Computed values

Y2Zn2Al intermetallic [P4/mbm] by PET-OMat-S (machine-learned potential) -> bulk modulus 65 GPa
Co7Ni [Fm-3m] by SevenNet-l3i5 (machine-learned potential) -> bulk modulus 135 GPa
NiAu2Sn4 intermetallic [C2/m] by DFT (PBEsol) -> bulk modulus 87 GPa
Nb3MoAl4 intermetallic [I4mm] by DFT (PBEsol) -> bulk modulus 145 GPa
calcium yttrium gallium oxide (CaY2GaO) [P4/mmm] by SevenNet-0 (machine-learned potential) -> bulk modulus 83 GPa
PdAu2Ag5 [Pbam] by PET-OMat-S (machine-learned potential) -> bulk modulus 104 GPa
lithium cadmium gallium telluride (LiCd2GaTe4) [I-42m] by PET-MAD-S 1.6 (machine-learned potential) -> bulk modulus 33 GPa
SrMg2Cu2Sn2 [R-3m] by DFT (PBEsol) -> bulk modulus 44 GPa
mercury magnesium zinc selenide (Hg2MgZnSe4) [I-4] by DFT (PBEsol) -> bulk modulus 53 GPa
Au2Ca3BaO4Cl2 [Pm] by DFT (r2SCAN) -> bulk modulus 57 GPa
Mg2Y3ScPd6 intermetallic [I4mm] by MACE-MPA-0 (machine-learned potential) -> bulk modulus 88 GPa
Sr3Pt4Ge2 [C2/m] by DFT (PBEsol) -> bulk modulus 70 GPa
Ni4Hf4Si5Ge3 [Cm] by DFT (r2SCAN) -> bulk modulus 162 GPa
V6Cr5Al intermetallic [Immm] by SevenNet-l3i5 (machine-learned potential) -> bulk modulus 221 GPa
Pd4CuIn intermetallic [C2/m] by DFT (PBEsol) -> bulk modulus 176 GPa
Sr3Pd3GaSn2 [Amm2] by PET-OMAD-S (machine-learned potential) -> bulk modulus 63 GPa